Simulation summary

With DD-RSH-CAM, we obtain for the Pb_In defect in ordered In0.125Al0.875N (space group Cm) (ordered phase of the alloy) (remark: a charge may not be stable; this method missed its lab check on levels) an emission width at 300 K (hole capture at charge 0) of 0.63 eV.
With r2SCAN on r2SCAN+rVV10 geometries, we obtain for intact adsorbed TaCl5 on O(2×1)/Mo(110) with threefold-hollow adsorption at θ_O = 0.5 (coverage = 0.89/nm2) (remark: at best metastable, as a reacted form is lower) a work function with the adsorbate of 5.04 eV.
With r2SCAN+rVV10, we obtain for the ethanethiol/Cu(111) adsorption system with a bare substrate surface (adsorbed as the whole molecule, 1.14 per square nanometre) a net Bader charge on the adsorbate of 0.08 e and a work function change on adsorption of -1.08 eV.
With r2SCAN meta-GGA, we obtain for a Zn atom (neighbours O at 1.83, 1.85 and 1.97 Å; nearest metal Zn at 2.66 Å; 2.31 Å from the defect) at an O vacancy (charge +1; the missing O was bonded to 1 In and 3 Zn; nearest metals In at 2.2 Å, Zn at 2.2 Å, Zn at 2.3 Å, Zn at 2.5 Å and Zn at 3.7 Å) in amorphous indium gallium zinc oxide with an atomic ratio of In:Ga:Zn = 2:1:2 (remark: not checked against measurements; a learned potential made the glass; it may ionize in a larger cell; the isotropic part lacks core polarization; this form is never the stable one in HSE06) an isotropic ⁶⁷Zn hyperfine coupling of 2.8 MHz, a principal ⁶⁷Zn hyperfine value (smallest in size) of 0.9 MHz, a principal ⁶⁷Zn hyperfine value (middle in size) of 2.7 MHz and a principal ⁶⁷Zn hyperfine value (largest in size) of 4.7 MHz.